Simulation summary

Formula, Symmetry, Theory, Result
Co(BrO4)2·6H2O, "P-3m1, trigonal", r2SCAN+rVV10, O 2p electron count per atom (filled states) 4.8; mean energy of the filled oxygen 2p states measured from the valence band edge -5.15 eV
La3Cu3In, "Cmcm, orthorhombic", r2SCAN, La 5d electron count per atom (filled states) 2.3; EF-referenced center of mass of the occupied La 5d partial DOS -1.77 eV; La 4f electron count per atom (filled states) 0.1; EF-referenced center of mass of the occupied La 4f partial DOS -1.43 eV; Cu 3d electron count per atom (filled states) 9.7; EF-referenced center of mass of the occupied Cu 3d partial DOS -3.18 eV
Sc3HfSb4, Cmmm, r2SCAN+rVV10, average QTAIM charge of Sc 1.56 e; average QTAIM charge of Hf 1.61 e; average QTAIM charge of Sb -1.57 e
K2(H6TeO6)(SeO4), "C2/c, monoclinic", r2SCAN shifted to the HSE06 gap, n∞ 1.59; optical dielectric constant 2.52; optical constant n at 589 nm 1.60; zero-frequency electronic birefringence Δn(0) 0.011; double refraction for 589 nm light 0.011; Vd 59